Calculated properties

Compound	Symmetry	Theory	Remark	Elastic stiffness coefficient c11 [GPa]	Elastic stiffness coefficient c12 [GPa]	Elastic stiffness coefficient c44 [GPa]
HgAt	Fm3̄m, no. 225	PBEsol+SOC	doubtful: the cell is unstable against strain in DFT	24.41	30.61	2.21